Calculated properties

reaction Ta(NH3)Cp(CO)3* → TaCp(CO)3* + NH3* on N-terminated ε-TaN(10-11) by r2SCAN+rVV10//rev-vdW-DF2 (remark: the same calculation in rev-vdW-DF2 missed its lab check) → Ea from the adsorbed reactant 0.38 eV
O2 adsorbed on Ge(100)-(2×1), with one SH and one H on each dimer, and every SH on the same side of the row, coverage 0.78 per nm², reacted: 2 of its O on 1 Ge, inserted into a surface bond, and in the surface 1 Ge-Ge bond opened by HSE06-D3//r2SCAN+rVV10 (remark: not checked against measurements; other products may be lower) → ΔE_ads, reactive, from the gas phase (exothermic < 0) -1.23 eV
uncovered MgO(100) surface, reaction AlMe3 → AlMe2* + Me* (dissociative adsorption), 1.41 nm² cell by HSE06-D3(BJ)//r2SCAN+rVV10 (remark: not checked against measurements) → adsorption energy before reaction (negative if bound) -2.31 eV, ΔE_rxn from the separated reactants to the product -0.25 eV
decomposition of surface-bound MoO2F2 to surface-bound MoO2F and F on Mo(110) with 7.1 coadsorbed CH3 per nm², 1.12 nm² cell by harmonic transition-state theory on rev-vdW-DF2 (remark: this method missed its lab check on clean surfaces' barriers; the barrier may be too high, as the path starts above the reactants' lowest state; the saddle has no imaginary mode on a rigid slab; may be too fast, as any rise to the separated fragments isn't counted) → log10 kf(200 °C) in s⁻¹ 2.5, log10 kf(300 °C) in s⁻¹ 4.3, log10 kf(400 °C) in s⁻¹ 5.6, common logarithm of the reaction probability per surface collision from the gas phase at 300 °C, layer blocking not included 0.0
fourth intermediate in the aqueous cleavage of the Hf-O bond of Hf(OH)3-OHf(OH)3 (a cluster model of HfO2) by H3PO4, no further explicit waters, etchant at 1 mol/L, a path on which the metal first binds the new group; at this point: with the bond whole and a new group other than water on the metal by ωB97M-V/SMD//B3LYP-D4 → Wiberg bond index of the Hf–O bond to the leaving group 0.54, net atomic charge of the hafnium centre from intrinsic atomic orbitals 1.83 e, q_IAO(leaving O) -0.79 e
orthorhombic HfO2 (Pca21), Fe_i defect, with the pure elements as reservoirs by HSE (remark: a lower state may be missing; an unsure finite-size correction; a hybrid suits this metal reservoir poorly; not checked against measurements) → formation energy at the VBM for charge state +5 -6.10 eV
the gas-phase protolysis AlH2Cl + H2 → AlH3 + HCl by PBE0-D3(BJ)//ωB97X-D3(BJ) → reaction enthalpy ΔHr (298 K) 149.6 kJ mol⁻¹
borophosphosilicate glass with three B and two P to 14 Si (modelled as Si28B6P4O75), reaction P-O + HCl → P-Cl + H-O of one molecule with one P-O bond, at one 1.56 Å bond picked as typical, with the attacked P bonded to 4 O, and the leaving O to 1 P and 1 Si at an angle of 138° to the bond, at the transition state by r2SCAN+rVV10 (remark: the glass is a bond-switching model) → atoms-in-molecules (AIM) charge on the P undergoing attack 3.42 e, atoms-in-molecules (AIM) net charge of the leaving oxygen -1.45 e, Bader charge of the chlorine from the molecule -0.54 e, Bader charge on the transferred H atom 0.65 e